DFT-r2SCAN run on w-BN (remark: doubtful: it includes the strain energy of another functional's geometry) finished: energy relative to the P-6m2 structure = 91.87 meV/atom
DFT-r2SCAN run on SiSb (Fm-3m) (remark: doubtful: it includes the strain energy of another functional's geometry) finished: energy relative to the P-6m2 structure = -487.1 meV/atom
revPBE run on CoPd (R-3m) (remark: doubtful: it includes the strain energy of another functional's geometry) finished: energy relative to the P-6m2 structure = 6.53 meV/atom
PET-MAD-S 1.6 (machine-learned potential) run on TiTa (Pm-3m) finished: energy relative to the P-6m2 structure = -31.17 meV/atom